{"compound": "Ru", "space_group": "Fm-3m", "observed": "Ru (A3, P63/mmc): Debye temperature = 580 K; Ru (hcp, P63/mmc): transverse speed of sound = 3740 m/s", "method": "AM05", "shear sound speed (polycrystalline) [km/s]": 4.015, "θ_D^el [K]": 560.5}
{"compound": "SnSi3O8", "space_group": "P3", "method": "r2SCAN meta-GGA", "remark": "doubtful", "directional harmonic mean hole mass ⟨1/m_h*⟩⁻¹ [m_0]": 2.381}
{"compound": "CaTi2Pb2", "space_group": "P4/nmm", "system": "external pressure of 2 GPa", "method": "GGA-PBEsol", "ΔV/V_0 [%]": -3.121}
{"compound": "InGa5P2As4", "space_group": "Pm", "method": "PET-OMAD-S (machine-learned potential)", "remark": "without LO-TO splitting", "highest-frequency Γ mode without LO–TO splitting [cm-1]": 347}